compound, symmetry, case, method, DP constant for holes [eV]
Mg4GeSi, R-3m, -, "strained cells' levels (r2SCAN, without spin-orbit coupling)", 3.0
Al2SnTe, I-42d, -, "strained cells' levels (r2SCAN, without spin-orbit coupling)", 1.4
RhBiSe, P2_13, "temperature: 600, bands: hse06, carriers: holes, doping: 19", "strained cells' levels (r2SCAN, without spin-orbit coupling)", 1.8
wurtzite LiI, -, -, "strained cells' levels (r2SCAN, without spin-orbit coupling)", 1.6
zircon-type TaBO4, -, -, "strained cells' levels (r2SCAN, without spin-orbit coupling)", 0.9
Zn5Se4S, R3m, -, "strained cells' levels (r2SCAN, without spin-orbit coupling)", 2.2
Mg5CaSb4, P-3m1, -, "strained cells' levels (r2SCAN, without spin-orbit coupling)", 3.6
Al2TeSe2, I4_1md, -, "strained cells' levels (r2SCAN, without spin-orbit coupling)", 0.7
BeNaSb, P6_3/mmc, "temperature: 900, bands: hse06, carriers: holes, doping: 19", "strained cells' levels (r2SCAN, without spin-orbit coupling)", 3.2
Sn2CdBeP4, I-4, -, "strained cells' levels (r2SCAN, without spin-orbit coupling)", 2.0
GaZn2AgTe4, I-42m, -, "strained cells' levels (r2SCAN, without spin-orbit coupling)", 2.5
Cd2HgSe3, Cc, -, "strained cells' levels (r2SCAN, without spin-orbit coupling)", 2.3